orthorhombic Pt3Fe3Nb2 (Pmmm, orthorhombic) was studied in r2SCAN, where its density of states within about 0.2 eV of the Fermi level equals 0.503 states/eV per atom, its spin polarisation near the Fermi level equals -58.13 % and its largest spin moment on one atom equals 2.754 μB.
Within LAK, Zr2Ru6C (Fm-3m) is found to have a density of states within about 0.2 eV of the Fermi level of 0.689 states/eV per atom.
BaLi2Ga (R-3m) (on the lattice of BaCu2Ga) was studied in optB86b-vdW, where its density of states within about 0.2 eV of the Fermi level equals 0.636 states/eV per atom and its mean Fermi velocity equals 4.258 10⁵ m/s.
MgZn5 (P-62m) (on the lattice of AuZn5) was studied in MS1, where its density of states within about 0.2 eV of the Fermi level equals 0.245 states/eV per atom.
orthorhombic AlZr2La (Cmcm, orthorhombic) was studied in r2SCAN, where its density of states within about 0.2 eV of the Fermi level equals 1.141 states/eV per atom.
tetragonal ZrCaLi2As4 (P4mm, tetragonal) ((110) in-plane biaxial strain of +0.75%) was studied in optB88-vdW, where its density of states within about 0.2 eV of the Fermi level equals 0.345 states/eV per atom, its energy relative to the unstrained cell equals 0.796 meV/atom and its mean in-plane stress, positive in tension equals 0.850 GPa.
tetragonal Pd2PtCo (I-4m2, tetragonal) was studied in rev-vdW-DF2, where its density of states within about 0.2 eV of the Fermi level equals 1.231 states/eV per atom, its mean Fermi velocity equals 2.890 10⁵ m/s, its spin polarisation near the Fermi level equals -46.40 % and its largest spin moment on one atom equals 2.007 μB.
Within r2SCAN, tetragonal NiGe (I4/mmm, tetragonal) is found to have a density of states within about 0.2 eV of the Fermi level of 0.430 states/eV per atom, a mean Fermi velocity of 6.164 10⁵ m/s and an energy relative to the P213 structure of -42.54 meV/atom.
Within HSEsol, tetragonal In2Mn2Ba (I4/mmm, tetragonal) is found to have a density of states within about 0.2 eV of the Fermi level of 0.573 states/eV per atom and a largest spin moment on one atom of 4.544 μB.
V4Ni3Co (P4/mmm) was studied in PBEsol, where its density of states within about 0.2 eV of the Fermi level equals 1.436 states/eV per atom.
Within BEEF-vdW, D019 InNi3 (under an applied pressure of 8 GPa) is found to have a density of states within about 0.2 eV of the Fermi level of 1.080 states/eV per atom, a spin polarisation near the Fermi level of -40.46 % and a largest spin moment on one atom of 0.163 μB.
tetragonal Hf2CuSb3 (P-4m2, tetragonal) was studied in r2SCAN (remark: doubtful: the k-mesh, or the interpolation on it, may be too coarse), where its density of states within about 0.2 eV of the Fermi level equals 0.483 states/eV per atom.